First-principles data

| Compound | Symmetry | System | Functional | Remark | Result |
|---|---|---|---|---|---|
| VHfTaSe6 | R3 | - | PBE+D3(BJ) | - | density of states N(E) averaged over approximately EF ± 0.2 eV 0.464 states/eV per atom; spin polarization near EF 42.33 %; largest atomic spin magnetic moment 1.439 μB |
| ceria (CeO2) | Fm-3m | neutral O vacancy, 24-atom cell, Ce-rich | DFT-PBE | - | formation enthalpy -1.69 eV |
| PtPd2NiSi4 | P4mm | antimony on the silicon site (next to 4 Ni, 1 Pd, 1 Pt and 4 Si), 25% Sb doping, -2.4% biaxial strain in the (001) plane | DFT (LDA) | - | density of states N(E) averaged over approximately EF ± 0.4 eV 0.389 states/eV per atom |
| mitrofanovite Pt3Te4 | R-3m | neutral Te vacancy (site 1 of 2), 28-atom cell, Te-rich | DFT-PBEsol | doubtful: it includes the strain energy of another functional's geometry | formation enthalpy 2.60 eV |
| SnSi2Ge3(100) surface | I-4m2 | H-terminated 4.1 Å slab | DFT (LDA) | - | ionization potential (IP) 4.61 eV |
| ordered In0.5Al0.5As | P3m1 | - | DFT-PBEsol | - | calculated band gap 0.44 eV |
| Si2CGe(11-20) surface | R3m | film 8.8 angstroms in thickness | PET-MAD-S 1.6 (machine-learned potential) | - | surface energy σ 1.23 J m-2 |
| Ba2SnO4 | - | film with its surfaces parallel to the (001) planes, ca. 13 Å thick | DFT (LDA) | - | cell parameter a 4.103 Å; average nearest-neighbor distance 2.228 Å |
| PbSiGe2(010) surface | Cm | film 8.4 angstroms in thickness | PET-OMAD-S (machine-learned potential) | - | surface energy σ 0.80 J m-2 |
| ordered Sc0.5In0.5N | R-3m | - | DFT-PBE | - | bulk modulus 179 GPa |
| SrSi2(11-20) surface | R-3m | film 9.7 angstroms in thickness | DFT-PBEsol | - | work function Φ 3.23 eV |
| ordered Si0.5Ge0.5(100) surface | Iba2 | H-terminated 6.8 Å slab | MACE-MPA-0 (machine-learned potential) | - | surface energy γ relative to the bulk crystal and gas-phase H2 0.103 J m-2 |
| K5Sr2Bi3 | I4/mmm | - | DFT-PBEsol | - | formation energy -0.55 eV/atom |
| FeCoMnNi | P4mm | - | PET-OMat-S (machine-learned potential) | - | volume 11.9 Å³/atom |
| ScGeSbTe4 | R3m | magnesium on the antimony site, site fraction 1/4 | r2SCAN+rVV10 | - | cell parameter a 4.133 Å; unit cell dimension c 42.41 Å; ⟨dNN⟩ (dopant site, 6-fold coordination) 2.997 Å; lattice volume change on a per-atom basis -0.869 % |
| karrooite (MgTi2O5) | - | (001) face, film 5.1 angstroms in thickness | DFT-PBE | - | ionization potential (IP) 6.01 eV |